First-principles data

When MnCr2Ta in F-43m (+2.4% biaxial strain parallel to (111)) is calculated with rSCAN, the mean density of states in a window of roughly ±0.2 eV centred on EF is 0.502 states/eV per atom and the average electron speed at the Fermi level is 2.359 10⁵ m/s. We ran PBEsol on Si5CGe4 in I-4m2 and found that its mean density of states in a window of roughly ±0.2 eV centred on EF is 0.087 states/eV per atom. When AlGa2ZnBa in I-4m2 (+2% [001] uniaxial strain) is calculated with HSE03+SOC, the mean density of states in a window of roughly ±0.2 eV centred on EF is 0.277 states/eV per atom, the energy difference ΔE with respect to the unstrained lattice is 1.960 meV/atom and the uniaxial tensile stress (negative in compression) is 1.366 GPa. When PtGe2 (platinum digermanide) in Fm-3m is calculated with r2SCAN+SOC, the mean density of states in a window of roughly ±0.2 eV centred on EF is 0.359 states/eV per atom.